Simulation summary

## Ag₃Au₈Ga₂ (space group Cmmm), neutral V_Ag center (10-fold site), 26 atoms/cell
HSE06 results
density of states within about 0.4 eV of the Fermi level: 0.258 states/eV per atom

## Zr2TiMoC4 (space group R3m), neutral C interstitial, 32-atom cell
TPSS results
density of states within about 0.4 eV of the Fermi level: 0.258 states/eV per atom

## Pd₂Ti (space group I4/mmm), In_Ti center, substitution level 1/9
LDA (VWN) results
density of states within about 0.4 eV of the Fermi level: 0.645 states/eV per atom

## AgAuCa₂ (space group Fm3̄m), Pd_Au center, substitution level 1/8
r2SCAN results
density of states within about 0.4 eV of the Fermi level: 0.591 states/eV per atom

## HfNb2WSi2 (space group Fmm2)
HSE06 results
density of states within about 0.4 eV of the Fermi level: 0.476 states/eV per atom

## CoFe₆NiPt₂ (space group P4mm), Cu_Fe center (next to 4 Fe and 8 Pt), 16.7% Cu doping
HSEsol results
density of states within about 0.4 eV of the Fermi level: 0.324 states/eV per atom
spin polarisation near the Fermi level: -33.69 %
net spin moment of the cell: 18.69 μB
largest spin moment on one atom: 3.555 μB

## A-site-ordered perovskite AgCu₃O₁₂V₄, neutral antisite vanadium on the copper sublattice, 40 atoms/cell
r2SCAN results
remark: doubtful: the cells may be in different spin or electronic states, so their differences needn't come from the stated change
density of states within about 0.4 eV of the Fermi level: 0.300 states/eV per atom

## Ta4AlC3 (space group P63/mmc)
HSE06 results
density of states within about 0.4 eV of the Fermi level: 0.261 states/eV per atom

## Ag2Sn (space group P-62m), neutral Ag vacancy (13-fold site), 27-atom cell
HISS results
density of states within about 0.4 eV of the Fermi level: 0.264 states/eV per atom

## A15 Nb3Sn (space group Pm-3n)
r2SCAN results
density of states within about 0.4 eV of the Fermi level: 1.094 states/eV per atom

## BaCoFeP₂ (space group I4̄m2)
vdW-DF results
density of states within about 0.4 eV of the Fermi level: 0.575 states/eV per atom

## ZrMo2ReS8 (space group Pmm2), In substituting for Mo (site 2 of 2), 1 in 4
BEEF-vdW results
density of states within about 0.4 eV of the Fermi level: 0.447 states/eV per atom

## S₃Se₅TaW₃ (space group P3m1), neutral Hᵢ center, 36 atoms/cell
r2SCAN+D3(BJ) results
density of states within about 0.4 eV of the Fermi level: 0.136 states/eV per atom

## Ca₂IrSr (space group Cmcm), neutral Ca_Sr center, 24 atoms/cell
r2SCAN+SOC results
density of states within about 0.4 eV of the Fermi level: 0.525 states/eV per atom

## GeSi₃TaW (space group P4mm)
LAK results
density of states within about 0.4 eV of the Fermi level: 0.211 states/eV per atom

## Ti5ZnSb2 (space group I4/mcm)
PBEsol results
density of states within about 0.4 eV of the Fermi level: 1.018 states/eV per atom
shear modulus (Hill average): 69.66 GPa
Young's modulus (Hill average): 177.1 GPa
elastic constant C11: 251.8 GPa
elastic constant C12: 93.84 GPa
elastic constant C13: 65.88 GPa